Calculated properties

1. RuO5S [C2/c]: DFT-r2SCAN spin polarisation of a current along its best direction 0.0 %, largest altermagnetic splitting 0.00 eV, mean altermagnetic splitting 0.000 eV, lead of the best altermagnetic order over the best other -0.9 meV per magnetic atom
2. orthorhombic La2CoO4 [Cmce]: r2SCAN+U spin polarisation of a current along its best direction 0.0 %, largest altermagnetic splitting 0.00 eV, mean altermagnetic splitting 0.000 eV, lead of the best altermagnetic order over the best other -0.2 meV per magnetic atom
3. alpha-MnSe [Fm-3m]: r2SCAN+rVV10 spin polarisation of a current along its best direction 0.0 %, largest altermagnetic splitting 0.00 eV, mean altermagnetic splitting 0.000 eV
4. NiK2Cl5 [P4/mmm]: r2SCAN+U+rVV10 spin polarisation of a current along its best direction 0.0 %, largest altermagnetic splitting 0.00 eV, mean altermagnetic splitting 0.000 eV
5. Mn2NbH7 [Cc]: DFT-r2SCAN spin polarisation of a current along its best direction 0.0 %, largest altermagnetic splitting 0.00 eV, mean altermagnetic splitting 0.000 eV, lead of the best altermagnetic order over the best other -32.9 meV per magnetic atom
6. Ni2CsF6 [Fd-3m]: r2SCAN+U spin polarisation of a current along its best direction 0.0 %, largest altermagnetic splitting 0.00 eV, mean altermagnetic splitting 0.000 eV, lead of the best altermagnetic order over the best other -119.3 meV per magnetic atom
7. ReKBr4Cl2 [C2/c]: DFT-r2SCAN spin polarisation of a current along its best direction 0.0 %, largest altermagnetic splitting 0.00 eV, mean altermagnetic splitting 0.000 eV, lead of the best altermagnetic order over the best other -9.8 meV per magnetic atom
8. Fe2BaOSe2 [Pmmn]: DFT-r2SCAN spin polarisation of a current along its best direction 0.0 %, largest altermagnetic splitting 0.00 eV, mean altermagnetic splitting 0.000 eV, lead of the best altermagnetic order over the best other -139.9 meV per magnetic atom